Computed values

Calculations on tetragonal Zn5SSe2Te2 (I-4m2) with PBEsol yield a mean atomic volume of 23.8 A^3/atom.
With rVV10, we obtain for a magnesium-for-bismuth substitution (MgBi) (next to 6 Te) in trigonal Bi2Sb4Se3Te6 (P3m1) (1/6 substitution) a substitutional energy of -0.69 eV.
Calculations on the tetragonal ZnCrTi2(110) surface (P4/mmm) (4.3 Å thin film) with PBEsol yield a calculated band-gap energy of 0.00 eV.
Calculations on Na substituting for Si in α-quartz SiO2 (P3221) (11.1% Na) with r²SCAN (remark: doubtful: the cells may differ in a second way, such as a distortion that only some of them made, so their differences needn't come from the stated change) yield an average nearest-neighbor distance at the 4-coordinate dopant site of 2.254 angstrom and a volumetric strain based on volume per atom of 7.544 %.
Calculations on Ag substituting for Ge in alpha-cristobalite GeO2 (P41212) (1 in 8) with r2SCAN+rVV10 yield a substitutional energy of 8.27 eV.
Calculations on the neutral lanthanum vacancy (VLa) (site 5 of 5) in tetragonal BiLa14Mg (P4/mmm) (periodic cell with 32 atoms) with HSE06 yield a density of states within about 0.4 eV of the Fermi energy of 1.081 states/eV per atom.
With r2SCAN+SOC, we obtain for a titanium-for-zirconium substitution (TiZr) (next to 3 Ir and 4 P) in triclinic IrZr2P (P-1) (1/16 substitution) (remark: doubtful: it includes the strain energy of another functional's geometry) a substitutional energy of 0.61 eV.
With PBEsol, we obtain for monoclinic Co2La2Mg3 (C2/m) a mean atomic volume of 21.6 A^3/atom.